Simulation summary

At the r²SCAN+rVV10 level, AlBNSb [P-6m2] shows a volume of 20.0 Å³/atom. According to PBE+D3, wurtzite GaN [P63mc] has a mean electronic relative permittivity of 6.030 and a long-wavelength refractive index (mean over directions) of 2.455. In the lab, it shows an electronic permittivity of 5.4 (wurtzite) and a refractive index of 2.4 (hexagonal). At the DFT (PBEsol) level, SrMgSe2 [R-3m] (-2.25% biaxial strain in the (0001) plane, other dimensions held) (remark: without LO-TO splitting) shows a highest zone-center phonon of 267 cm-1. According to DFT (LDA), Si4Ge3C [P-43m] has a formation energy of 0.20 eV/atom. According to DFT (r2SCAN), CaMgGeSe3 [P-6] (remark: without LO-TO splitting) has a highest zone-center phonon of 214 cm-1. At the DFT (LDA) level, TiMoSe2Te2 [Pm] (at a pressure of 1.5 GPa) shows a density of states within about 0.4 eV of the Fermi level of 0.640 states/eV per atom. At the PET-OMat-S (machine-learned potential) level, CoNi3GeSi3 [Pm] shows a shear modulus (Hill average) of 66.31 GPa, a Young's modulus (Hill average) of 175.2 GPa, a Poisson's ratio (Hill average) of 0.321, a longitudinal speed of sound in a polycrystal of 6.197 km/s, a transverse speed of sound in a polycrystal of 3.179 km/s and an elastic Debye temperature of 458.0 K. At the SevenNet-0 (machine-learned potential) level, the strontium copper nickel arsenide SrCuNiAs2 [I-4m2] shows a volume of 18.9 Å³/atom.